Simulation summary

beta-Si₃N₄, Taᵢ defect, charge 0, spin 1/2, about S6 symmetry, nucleus: N with 3 Si at 1.72 to 1.74 Å, 3.34 Å from the atom with the most spin, mean of 6 alike by DD-PBE0 on HSE06 geometries → ¹⁴N Fermi contact hyperfine constant 2.76 MHz, dipolar hyperfine coupling T of ¹⁴N (A∥ = A_iso + 2T) 0.57 MHz, e²Qq/h (¹⁴N) -2.34 MHz, Voronoi atomic spin population ρ 0.021 electrons